Simulation summary

hybrid DFT (HSE06) gives LaYRu2Co2B4 in C222 a ΔEf of -0.47 eV per atom.